- zinc-blende gallium(III) phosphide (F4̄3m, No. 216), nearest-neighbor Mg(Ga)–S(P) pair, ground-state structure at each charge state q: DD-r2SCAN (remark: not checked against measurements) relaxation volume ΔV_rel of the 0 charge state 7.0 Å³, slope of the defect formation energy versus biaxial strain in the (001) plane (tensile positive) for charge state 0 -46 meV/%, dE_f/dε for uniaxial stress ∥ [110] (ε > 0 in tension, q = 0, min. over orientations) -25 meV/%, strain derivative of the defect formation energy for uniaxial stress along [110] (tensile strain positive), charge state 0, maximum over defect orientations -20 meV/%
- atomic H adsorbed on Rh(211) precovered with 2.2 acac per nm², 1.78 nm² cell, acac: acetylacetonate: optB88-vdW//rev-vdW-DF2 (remark: the same calculation in rev-vdW-DF2 missed its lab check on clean surfaces; the clean surface's cell may differ in width) adsorption energy penalty vs. the clean surface (positive = weaker binding) 0.16 eV
- reaction Ru(C2H5)Cp(CO)2* → Ru(cyclo[CCHCHCHCH])(C2H5)(CO)2* + H* on Ru(10-15) precovered with 4.1 C2H5 per nm², slab area 1.69 × 10⁻¹⁴ cm² per cell: rev-vdW-DF2 (remark: this method missed its lab check on clean surfaces' barriers; the barrier may be far too high, as the path may not begin at the reactant's lowest pose; it binds differently on the clean surface) E_TS(covered) − E_TS(clean), both relative to the gas phase 1.77 eV
- c-boron nitride, nearest-neighbor Be(B)–Hᵢ pair, charge -1, spin 1/2, about C3v symmetry, nucleus: N with 4 B at 1.55 to 1.59 Å, 1.89 Å from the atom with the most spin, mean of 3 alike: r2SCAN on HSE06 geometries (remark: this charge is never the stable one; in a test radical the isotropic part was over 25% off the all-electron value) isotropic hyperfine parameter A_iso of ¹⁴N 20.5 MHz, axial part b of the ¹⁴N hyperfine interaction (A∥ = a_iso + 2b) 2.25 MHz
- a single Mg adatom on hydroxylated monoclinic HfO2(-111), with 2.3 terminal OH and 2.3 bridging OH per nm², unreacted with the surface: r2SCAN+rVV10 (remark: this method missed its lab check) adatom adsorption energy vs. free atom, sign chosen so that positive means bound 0.85 eV
- α-quartz silicon dioxide, Pb(Si) defect, charge -1, spin 1/2, about C1 symmetry, nucleus: O with 1 Si at 1.59 Å and 1 Pb at 2.18 Å, 2.18 Å from the atom with the most spin: r2SCAN on HSE06 geometries ¹⁷O quadrupole coupling constant 4.24 MHz, net spin within the atom's Voronoi cell 0.248 electrons
- bare Al(111), band of the skeletal bend at N bonded to Al and two C (mixed with the motion of the slab's own bonds; Al-N stretch of N bonded to Al and two C; one mode per cell) at the reacting site after the step Hf(NMe2)4 → Hf(NMe2)3* + NMe2*, 1.1 nm² cell: r2SCAN+rVV10 (remark: not checked against measurements; the product may have lower forms) IR intensity per cell from the dynamic dipole normal to the surface 0.7 km/mol
- HfC (hafnium monocarbide) (Fm3̄m, No. 225), vacancy-assisted silver migration, on the Hf sublattice, in a pair with one Hf vacancy: RPBE on r2SCAN geometries (remark: not checked against measurements; an upper bound; a lower path may be missing; activation energies built on it missed their lab check) activation energy for migration in three dimensions 6.19 eV, energy of the highest solute–vacancy exchange transition state above the lowest-energy solute–vacancy pair 3.07 eV
- reaction of adsorbed SiH₄ with adsorbed fluorine to form adsorbed SiH₃ and adsorbed HF on Si/Ti-terminated C54-TiSi₂(131), with cell axes ordered a < b < c: rev-vdW-DF2 (remark: this method missed its lab check; a lower path, on which other bonds change too, may exist) activation energy relative to the separately adsorbed reactants 1.87 eV
- amorphous In-Ga-O with In:Ga = 1:2, Ga atom (bonded to 4 O; 3.52 Å from the defect) at interstitial H (charge -1; as a hydroxyl; nearest metals Ga at 2.5 Å, In at 2.7 Å, Ga at 3.1 Å, In at 3.2 Å and Ga at 3.2 Å): r²SCAN (remark: such values missed their lab check; a learned potential made the glass; the structure isn't a minimum in HSE06; metals trap two of the electrons, and in HSE06 such forms are almost never as stable as charge +1; includes a lasting rearrangement of the glass) quadrupole interaction constant C_Q of the ⁷¹Ga nucleus 21.2 MHz, asymmetry parameter of the nuclear quadrupole interaction 0.56
- Si dangling bond (backed by two O and one Si) with added S near the interface of SiO2 on Si(001) (model 2), at a depth of 0.9 Å in amorphous SiO₂ from interface 1: HSE (remark: one site in one model; the passivant also bonds to other atoms) net spin magnetic moment in charge state -1 0.00 μB, S–Si bond length, the shortest bond of the S atom, in charge state -1 2.081 angstrom, intrinsic atomic orbital (IAO) partial charge of S in charge state -1 -0.58 e
- otherwise clean InP(110), reaction CH3* + H* → CH4(g) (recombinative desorption) at two top atoms that face each other across a trough (In-CH3 and P-H), 1.47 nm² cell: transition-state theory on r2SCAN+rVV10 (remark: this method missed its lab check on barriers) base-10 logarithm of the barrier-crossing rate constant in s⁻¹ at 400 °C 4.8, base-10 logarithm of the barrier-crossing rate constant in s⁻¹ at 550 °C 6.2, base-10 logarithm of the barrier-crossing rate constant in s⁻¹ at 700 °C 7.1
- amorphous InGaZnO4 of low density (5.53 g/cm³), O atom (of those within 4 Å) whose 1s level changes most at an O vacancy holding one H (charge -1; with two electrons trapped on metals): LAK ΔSCF on r2SCAN geometries (remark: not checked against measurements; a learned potential made the glass; some sites may ionize in a larger cell; some sites aren't minima in HSE06; some sites include a lasting rearrangement of the glass; most sites are probably less stable than at charge +1) 1-sigma scatter of the oxygen 1s core-electron binding energy shift (ΔCEBE) across 29 sites 0.56 eV
- ordered In₀.₂₅Al₀.₇₅P (P4̄3m, No. 215), Pd(Al) defect, atomically ordered alloy: DD-RSH-CAM minimum Pd–P interatomic distance in charge state +1 2.35 angstrom, Pd off-site displacement, q = +1 0.08 angstrom, minimum Pd–P interatomic distance in charge state 0 2.35 angstrom, Pd off-site displacement, q = 0 0.16 angstrom, minimum Pd–P interatomic distance in charge state -1 2.40 angstrom, Pd off-site displacement, q = -1 0.04 angstrom
- amorphous Ga-Zn oxide (Ga:Zn = 5:1), O atom (bonded to 2 Ga and 1 Zn; 3.22 Å from the defect) at an O vacancy (charge +2; the missing O was bonded to 2 Ga and 2 Zn; nearest metals Ga at 2.2 Å, Ga at 2.4 Å, Zn at 2.5 Å, Zn at 2.8 Å and Ga at 3.4 Å): r²SCAN (remark: not checked against measurements; a learned potential made the glass; without the cell's charged background, about 0.2 eV higher per unit of positive charge; with the core hole its sign may differ) initial-state contribution to the O 1s binding energy shift from the average over O atoms in the defect-free film -0.41 eV, ΔE_B(O 1s, initial state) with respect to the same site in the defect-free cell 0.24 eV
- bond scission of adsorbed SiHF that gives SiF* and H* on platinum (111): optB88-vdW//rev-vdW-DF2 (remark: not checked against measurements) reaction energy for separately adsorbed reactants and products -0.75 eV